Computed values

crystal & symmetry & case & functional & remark & result \\
\hline
amorphous ternary oxide containing gallium and zinc in a mole ratio of 1 to 2 & - & Zn atom (bonded to 4 O; 3.98 Å from the defect) at an O vacancy (charge +2; the missing O was bonded to 1 Ga and 2 Zn; nearest metals Zn at 1.8 Å, Ga at 1.9 Å, Zn at 2.2 Å, Ga at 3.1 Å and Zn at 3.4 Å) & r2SCAN & such values missed their lab check; a learned potential made the glass; includes a lasting rearrangement of the glass & ⁶⁷Zn quadrupole coupling constant (C_Q) -13.4 MHz; EFG asymmetry parameter η 0.50 \\
zinc-blende ZnS(110) at 1 ML H$_{2}$S (one per top Zn), a third of it split into SH and H & - & C atom (in C2H8N, which has no bond to the surface; bonded to 3 H and N; one of 2 alike) of reacted HNMe2 (turned into C2H8N (with H from the slab, with no bond to the surface)), surface concentration Γ = 0.82 nm⁻² & r2SCAN ΔSCF on r2SCAN+rVV10 geometries & not checked against measurements; the surface is metastable, as it has a lower form; other products may be lower & ΔE$_{B}$(C 1s) vs. C bonded to 3 H and N in gas-phase HNMe2 0.19 eV; initial-state part of the C 1s shift (relative to C bonded to 3 H and N in gaseous HNMe2) 1.60 eV; final-state (screening) part of the C 1s shift (relative to C bonded to 3 H and N in gaseous HNMe2) -1.41 eV \\
reaction Rh(CH2CHCH2)(CO)2* → Rh(CO)2* + CH2CHCH2* on Si-terminated MnP-type RhSi(011) (axes b < a < c) precovered with 20.2 Rh per nm² & - & lateral cell area: 1.58 nm² & optB88-vdW//rev-vdW-DF2 & the same calculation in rev-vdW-DF2 missed its lab check on clean surfaces' barriers; an adsorbed state may be short-lived; it may split as it lands; the surface itself rearranges & E$_{TS}$ − E$_{IS}$, with the adsorbed reactant as initial state 0.16 eV \\
Si$_{0.5}$Ge$_{0.5}$(100) p(2×2), clean, with buckled (asymmetric) dimers & - & etch step (*Ge)(*GeCl)(*Si)SiCl → the surface without it + SiCl2(g) (SiCl2 leaving, with its neighbour's Cl; once the site has reacted with 1 Cl2), 1.22 nm² slab model & rev-vdW-DF2//r2SCAN+rVV10 & r2SCAN+rVV10 missed its lab check on barriers; for the first to leave a perfect terrace; one random arrangement of the alloy; the products lie above the transition state; the saddle covers only part of the step & kinetic barrier 1.36 eV; effective activation energy E$_{a}$,eff (largest rise from any state to any subsequent state, desorption included) 3.68 eV \\
C & Fd$\bar{3}$m, no. 227 & Na on a lattice site, charge -1, spin 1, about C2v symmetry, nucleus: C with 3 C at 1.47 Å and 1 Na at 1.93 Å, 3.09 Å from the atom with the most spin, mean of 2 alike & HSE06 & - & smallest-magnitude principal value of the ¹³C hyperfine tensor 5.00 MHz; principal ¹³C hyperfine coupling constant of intermediate magnitude 5.18 MHz; ¹³C hyperfine principal value A$_{zz}$ (largest in magnitude) 27.6 MHz; part of the ¹³C hyperfine constant a$_{iso}$ due to core-electron spin polarization -8.53 MHz \\
amorphous Si2N2O & - & reaction Si-N + CH3OH → Si-OCH3 + H-N of one molecule with one Si-N bond, at one 1.72 Å bond picked as typical, with the attacked Si bonded to 4 N, and the leaving N to 3 Si at angles of 118° and 128° to the bond, at the transition state & r2SCAN+rVV10 & a learned potential made the glass; other bonds change too; the attacked bond doesn't fully break & magnitude of the imaginary frequency with all other glass atoms fixed 784 cm⁻¹; r(Si_attacked–N_leaving) 1.85 Å; Si···O separation of the attacked centre and the guest molecule's O 2.03 Å; distance between the O of the molecule and the transferred H 1.15 Å; N···H distance (leaving atom to transferred atom) 1.36 Å \\
wurtzite GaN & P6$_{3}$mc, no. 186 & B at the Ga position neighboring In at the Ga position, charge 0, atom: In with 4 N at 2.10 to 2.14 Å, part of the defect & PBEsol ΔSCF on r2SCAN geometries & such values missed their lab check, which had only other elements & In 3d binding energy minus that of indium substituting for gallium in charge state 0 0.05 eV \\
baddeleyite (ZrO$_{2}$) & - & Al at the Zr position neighboring Ge at the Zr position, charge -3, atom: Al with 6 O at 1.86 to 2.07 Å, part of the defect & PBEsol ΔSCF on r2SCAN geometries & such values missed their lab check, which had only other elements & Al 2p binding energy minus that of aluminum substituting for zirconium in charge state -1 -0.39 eV \\
all-amorphous HfO$_{2}$-on-InGaZn$_{4}$O$_{7}$ stack & - & Zn atom (bonded to 4 O at 1.93 to 2.03 Å; 2.7 Å from the defect's centre; 0.3 Å into the amorphous HfO2 from the interface) at an O vacancy (charge +2; 2.0 Å into the amorphous InGaZn4O7 from the interface) in a stack & PBEsol ΔSCF on HSE06 geometries & atoms' shifts narrowly missed their lab check; one small model of the interface; includes a wider rearrangement of the stack; atoms move off their sites; includes this model's interface dipole & Zn 2p chemical shift from the average binding energy in the bulk-like region of the amorphous InGaZn$_{4}$O$_{7}$ in the absence of the defect 0.29 eV; Zn 2p initial-state shift with respect to the average binding energy in the interior of the amorphous InGaZn$_{4}$O$_{7}$ without the defect 0.37 eV; final-state relaxation component of the zinc 2p photoemission shift from the average line inside the amorphous InGaZn$_{4}$O$_{7}$ before the defect is introduced -0.08 eV \\
Hf & P63/mmc & Sn on Hf's site & PBEsol on r2SCAN geometries & not checked against measurements & dissolution energy of Sn, referenced to bulk Sn -0.92 eV \\
amorphous Nb2O5 & - & reaction Nb-O + NH3 → Nb-NH2 + H-O of one molecule with one Nb-O bond, at one 2 Å bond picked as typical, with the attacked Nb bonded to 6 O, and the leaving O to 2 Nb at an angle of 148° to the bond & PBE0-D3(BJ) on r2SCAN+rVV10 geometries & not checked against measurements; a learned potential made the glass; other bonds change too; the search is unsure in glasses with a metal & ΔE(free molecule + empty glass → pre-reaction complex) -0.95 eV \\
aqueous cleavage of the Si-O bond of Si(OH)2-O in the ring Si(OH)2O(SiH2O)4 (a cluster model of SiO2) by HF2⁻ with NH4⁺ & - & microsolvated by 3 additional H2O, c(preassociated etchant) = 1 mol/L, associative path & ωB97M-V/SMD//B3LYP-D4 & this method missed its lab check & electronic energy of the product complex relative to the isolated reactants -56.1 kJ mol⁻¹ \\
amorphous In-Ga-Zn-O (In:Ga:Zn = 2:1:2) & - & O atom (bonded to 3 In and 1 Zn; 2.73 Å from the defect) at an O vacancy holding one H (charge +1; as H on metal; the missing O was bonded to 2 In and 1 Zn; nearest metals In at 2.0 Å, Zn at 2.1 Å, In at 2.1 Å, Zn at 2.9 Å and Ga at 3.6 Å) & LAK on r2SCAN geometries & such values missed their lab check; a learned potential made the glass & C_Q (e²qQ/h) of ¹⁷O -1.65 MHz \\
reaction Ir(C2H4)2(Cp)* → Ir(C2H4)(Cp)* + C2H4* on Ir(111) precovered with 7.4 O per nm² & - & lateral cell area: 1.61 nm² & RPBE//rev-vdW-DF2 & the barrier may be far too high, as the path may not begin at the reactant's lowest pose; DFT didn't follow the whole path; the clean surface's value is doubtful & change in transition-state energy from the clean surface, with both energies relative to the gas 0.08 eV \\
near-interface oxygen vacancy in a-Al$_{2}$O$_{3}$/a-SiO$_{2}$ & - & z = 2.6 Å into amorphous Al$_{2}$O$_{3}$, with z = 0 at interface 1 & r2SCAN & one site in one model; shallow levels aren't counted; a nearby site is lower; a lower state of another sort isn't counted; a lower structure may be missing & stable charge state at the a-Al$_{2}$O$_{3}$ VBM 2 e; stable charge q with the Fermi energy at the amorphous Al$_{2}$O$_{3}$ conduction-band edge 0.00 e \\
C on O's site with added H near the interface of amorphous HfO2 on amorphous In3GaZn2O8 & - & 2.5 Å into the amorphous In3GaZn2O8 from interface 1 & HSE06 & one site in one model; includes a wider rearrangement of the stack; its depth differs with its charge; the passivant doesn't stay bonded at the defect; not checked against measurements & E$_{b}$(H) at constant q = +4 (vs. free H atom, E$_{b}$ > 0 means bound) 1.97 eV; E$_{b}$(H) at constant q = +3 (vs. free H atom, E$_{b}$ > 0 means bound) 3.43 eV; binding energy of H relative to a free H atom (positive if bound), Fermi level at the VBM of amorphous In$_{3}$GaZn$_{2}$O$_{8}$ 3.93 eV; binding energy with respect to atomic H (positive = exothermic binding) at E$_{F}$ = E$_{V}$ + E$_{g}$/2 of amorphous In$_{3}$GaZn$_{2}$O$_{8}$ 2.80 eV; H binding energy with E$_{F}$ at the conduction band edge of a-In$_{3}$GaZn$_{2}$O$_{8}$ (free-atom reference, positive = bound) 1.92 eV \\
amorphous InGaZnO$_{4}$ surface model (OH coverage = 6.9 nm⁻²) & - & band of the antisymmetric deformation of CH3 bonded to Al (2 modes per cell) at the reacting site after the step O-H* + O-AlMe2* → (O)2AlMe* + CH4 (earlier: AlMe3 monomer binds at O-H and loses Me as CH4), A$_{cell}$ = 1.2 nm² & PBEsol & such values missed their lab check in r2SCAN+rVV10; one small patch, and a learned potential made the glass; another conformer than in r2SCAN+rVV10; the product may have lower forms & mean harmonic wavenumber weighted by IR intensity 1374 cm⁻¹ \\
the aqueous conversion of [Ba(NH3)(OH)(H2O)6]⁺ (distorted dodecahedral, singlet) to [Ba(NH3)(OH)(H2O)5]⁺ (capped octahedral, singlet) & - & balanced by liquid water & r2SCAN-D4/SMD//B3LYP-D4 with no outer waters & not checked against measurements & ΔG° at 25 °C 18.7 kJ mol⁻¹ \\
zinc blende SiC & - & Mg at the C position, off-site Mg (Mg_i-vacancy-like), q = +1, spin moment 1 μ$_{B}$ per defect, n$_{def}$ = 1×10²⁰ cm⁻³, carrier scattering not included & r2SCAN + T-matrix and Boltzmann transport & this method missed its lab check on dopants that give free carriers; the defect's scattering is probably a little low; leaves out scattering by the defect's spin or reorientation; rough, as its electronic state depends on the k-points & mean defect scattering rate of 2 THz phonons 2.7 ns⁻¹; mean defect scattering rate of 3 THz phonons 220 ns⁻¹; mean defect scattering rate of 4 THz phonons 85 ns⁻¹; mean defect scattering rate of 6 THz phonons 270 ns⁻¹; mean defect scattering rate of 8 THz phonons 210 ns⁻¹; mean defect scattering rate of 12 THz phonons 190 ns⁻¹ \\
HfN & Fm$\bar{3}$m, no. 225 & Cr at the Hf position, element-rich limits at μ$_{i}$ = μ$_{i}$(pure element) or where a vacancy formation energy reaches zero, other compounds neglected & RPBE on r2SCAN geometries & not checked against measurements & heat of solution of bulk chromium at the Hf-rich limit 2.36 eV; heat of solution of bulk chromium at the N-rich limit 1.59 eV \\
amorphous SiO$_{2}$ surface model (OH coverage = 4.1 nm⁻²) & - & band of the Si-O stretch of OH bonded to Si (mixed with the antisymmetric Si-O stretch of O bonded to two Si; the lower in wavenumber of 2 such; 2 modes per cell) at the reacting site after the step O-H* + O-SiMe2(NMe2)* → (O)2SiMe2* + HNMe2 (earlier: SiMe2(NMe2)2 binds at O-H and loses NMe2 as HNMe2), A$_{cell}$ = 1.5 nm² & rev-vdW-DF2 & not checked against measurements; one small patch, and a learned potential made the glass; the product may have lower forms & IR intensity per cell with the field normal to the surface 58 km/mol \\
c-BN & - & N-site vacancy neighboring interstitial H, charge +1, spin 1/2, about C3v symmetry, nucleus: N with 4 B at 1.54 to 1.56 Å, 2.21 Å from the atom with the most spin, mean of 3 alike & r2SCAN on HSE06 geometries & - & net spin within the atom's Voronoi cell 0.012 electrons \\
the aqueous cleavage of the Si-O bond of Si(OH)3-OB(OH)3⁻ (a cluster model of borosilicate glass) by HO2⁻ (keeping its O-O bond) & - & 3 further explicit waters, etchant at 1 mol/L, associative path & LC-ωPBE-D3(BJ)/SMD//B3LYP-D4 & this method missed its lab check; continuum solvation is poor at so high a charge & reactant-complex free energy at 25 °C, referenced to the free reactants 4.2 kJ mol⁻¹; G(TS1) − G(separated reactants) for Si–O formation at 25 °C 44.1 kJ mol⁻¹; ΔG of the adduct intermediate with respect to the separate reactants at 25 °C 31.3 kJ mol⁻¹; ΔG$_{TS2}$ (Si-O breaking + 2 H transfers, T = 25 °C, relative to the free reactants) 66.7 kJ mol⁻¹; relative Gibbs energy of the post-reaction complex (25 °C, separated reactants as zero) 21.1 kJ mol⁻¹ \\
amorphous ternary oxide containing indium and zinc in a mole ratio of 2 to 1 & - & 14 O atoms (those within 4 Å of the defect) at an O vacancy holding one H (charge +1; as H on metal; the missing O was bonded to 4 In; nearest metals In at 2.1 Å, In at 2.2 Å, In at 2.4 Å, In at 2.8 Å and Zn at 3.7 Å) & r2SCAN & not checked against measurements; a learned potential made the glass; the structure isn't a minimum in HSE06; without the cell's charged background, about 0.2 eV higher per unit of positive charge & mean O 1s ΔBE (initial state, same atoms, defective minus defect-free) 0.13 eV \\